compound & space group & system & functional & remark & result \\
\hline
m-hafnia & - & interstitial Ru atom, charge -1, spin 1/2, about C1 symmetry, nucleus: O with 3 Hf at 2.06 to 2.14 Å, 2.83 Å from the atom with the most spin & PBEsol on HSE06 geometries & this charge is never the stable one & isotropic hyperfine interaction with the oxygen-17 nucleus -12.4 MHz; oxygen-17 anisotropic hyperfine constant b, defined by A∥ = a + 2b -3.59 MHz; ¹⁷O NQCC 0.89 MHz; net spin within the atom's Voronoi cell 0.033 electrons \\
CHC* → C2* + H* on Ru(10$\bar{1}$1) & - & - & rev-vdW-DF2 & - & length of the breaking C-H bond in the transition state 1.46 Å; imaginary frequency of the transition state (magnitude, rigid slab) 1037 cm^-1; transition-state net Bader charge of the adsorbate -0.96 e; zero-point energy contribution to the forward activation barrier -0.18 eV \\
COH(ads) on the mixed Sc–Si termination of ScSi(010) (unit cell edges c < a < b) & - & - & rev-vdW-DF2 & this method missed its lab check; the program warned about an electronic state; some starts fell apart, so it may be short-lived & formation energy w.r.t. CH$_4$(g) + H$_2$O(g) + H$_2$(g) 2.12 eV \\
reaction chd* → cyclo[CH2CHCHCHCHCH]* + H* on Si-terminated C54-TiSi2(111) & - & chd: 1,3-cyclohexadiene & harmonic transition-state theory on optB88-vdW//rev-vdW-DF2 & the same calculation in rev-vdW-DF2 missed its lab check on barriers & log10(k$_f$/s⁻¹) at 200 °C 6.7; log10(k$_f$/s⁻¹) at 300 °C 8.0; log10(k$_f$/s⁻¹) at 400 °C 8.9; 300 °C reverse rate constant per site at unit coverages, log10(k/s⁻¹) 7.7; log10 of the probability of reaction per surface impingement from the gas at 300 °C -3.2 \\
amorphous InGaZnO4 of low density (4.75 g/cm³) & - & nearest metal to an H on metal at an O vacancy holding one H (charge +1) & LAK on r2SCAN geometries & such values missed their lab check; a learned potential made the glass; some sites include a lasting rearrangement of the glass & ⁷¹Ga nuclear quadrupole coupling constant C_Q (mean absolute value, 12 sites with Ga in that position) 16.5 MHz; absolute ⁷¹Ga C_Q (lowest of 12 sites where that metal is Ga) 8.1 MHz; maximum absolute ⁷¹Ga quadrupolar coupling constant C_Q among 12 sites where that atom is Ga 22.1 MHz; 1σ spread of the ⁷¹Ga NQCC (C_Q, absolute value) across 12 Ga-occupied sites 4.2 MHz \\
N-for-O substitution in amorphous Ga-Zn oxide with 5 Ga to every 1 Zn & - & charge -1, as a nitride ion, with N bonded to Ga at 1.85 Å, Ga at 1.87 Å, Zn at 2.02 Å, Ga at 2.15 Å & r2SCAN & a learned potential made the glass & largest harmonic vibrational wavenumber with only the defect atoms free to move 724 cm^-1; AIM charge q(N) of that atom -1.63 e \\
reaction MoCp(CO)2* → Mo(CO)2* + (Cp)* on Mo(110) precovered with 11.4 O per nm² & - & cell cross-section 1.75 nm^2 & r2SCAN+rVV10//rev-vdW-DF2 & this method puts whole depositions too far uphill; the layer rearranges into a higher form than its reference, and a lower one may exist; the layer has a lower arrangement that the search missed & reaction energy for separately adsorbed reactants and products 1.80 eV \\
tungsten carbide & P$\bar{6}$m2 & suspended 0.97 nm diameter [10$\bar{1}$0]-oriented nanowire, wire stoichiometry W$_{18}$C$_{18}$, 36 atoms in the 1D unit cell, temperature 300 K, axial current flow & RPBE on rescaled r2SCAN geometries & not checked against measurements; a slightly lower magnetic state may exist & G$_{ball}$ 3.23 G₀; G$_{ballistic}$/A 0.332 ×10¹⁵ S/m²; conductance per unit cross section relative to bulk in the ballistic limit 1.21; σ/σ$_{bulk}$ in the constant relaxation time approximation with τ = τ$_{bulk}$ 0.415 \\
SiHCH$_2$CHCH$_2$ adsorbed on the Si-terminated NiSi$_2$(111) surface & - & - & r2SCAN+rVV10//rev-vdW-DF2 & the same calculation in rev-vdW-DF2 missed its lab check & formation energy w.r.t. CH$_4$(g) + SiH$_4$(g) + H$_2$(g) 1.85 eV \\
amorphous SiO2 with 4.1 OH per nm² & - & reaction O-SiH2(NHtBu)* + H2O → O-SiH2(OH)* + tBuNH2 (co-reactant's ligand exchange; following O-H* + SiH2(NHtBu)2 → O-SiH2(NHtBu)* + tBuNH2; the grafted Si is bonded to one O of the surface), 1.45 nm² cell & ωB97M-V//r2SCAN+rVV10 & not checked against measurements; one patch of a glass that a learned potential made; the by-product is still bonded & reaction energy from separated reactants to adsorbed products, before desorption -0.40 eV; energy needed to release the adsorbed product into the gas phase 0.21 eV \\
NO adsorbed on Rh(111) & - & - & rev-vdW-DF2 & this method missed its lab check & ΔE$_{ads}$ (negative for stable adsorption) -2.68 eV; formation energy w.r.t. NH$_3$(g) + H$_2$O(g) + H$_2$(g) 1.53 eV \\
isolated Y⁰–Sb⁰ atom pair & - & lowest-energy state found, with respect to the isolated atoms & scalar-relativistic LDA & not checked against measurements & interatomic potential at 1.3 Å 73.63 eV; interatomic potential at 1.4 Å 49.71 eV; interatomic potential at 1.5 Å 33.39 eV; interatomic potential at 1.6 Å 21.95 eV; interatomic potential at 1.8 Å 8.623 eV; interatomic potential at 2 Å 1.712 eV \\
gas-phase reaction Ir(CH2CHCHCH2)Cp → IrCp + CH2CHCHCH2 & - & - & ωB97M(2)//PBE0-D3(BJ) & not checked against measurements & ΔH_298K of reaction 492.3 kJ/mol \\
aqueous conversion of [Pb(SO4)(H2O)3] (distorted seesaw, singlet, ligand bound by 1 sulfuryl O) to [Pb(SO4)(H2O)4] (square pyramidal, singlet, ligand bound by 1 sulfuryl O) & - & balanced by liquid water; ligand, in any protonation state: sulfate & r2SCAN-D4/SMD//B3LYP-D4 with no outer waters & not checked against measurements & standard Gibbs energy change at 25 °C 7.2 kJ/mol \\
zinc-blende Ge$_{0.5}$Si$_{0.5}$ & F$\bar{4}$3m & Co-for-Ge substitution, ordered approximant, net defect charge -1 e, 1×10²⁶ defects/m³, e-ph scattering omitted & r2SCAN + T-matrix and Boltzmann transport & this method missed its lab check on dopants that give free carriers; rough, as its electronic state depends on the k-points; the real, disordered material conducts heat much less well; rough, as its distortion may be an artifact of one k-point & κ$_L$ (300 K, defect mass perturbation only) 121 W/(m K); κ$_L$ (300 K, defect IFC perturbation only) 34.3 W/(m K) \\
SiH4 adsorbed on Si-terminated tetragonal MoSi2(112) precovered with 14.5 F per nm² & - & 1.24 nm² cell & r2SCAN+rVV10//rev-vdW-DF2 & the same calculation in rev-vdW-DF2 missed its lab check on clean surfaces; the surface itself rearranges; the layer has a lower arrangement that the search missed; may include a further rebuilding of the surface & ΔE$_{ads}$ (negative for stable adsorption) -0.46 eV; adsorption energy difference from the bare surface (positive if weaker) -0.24 eV \\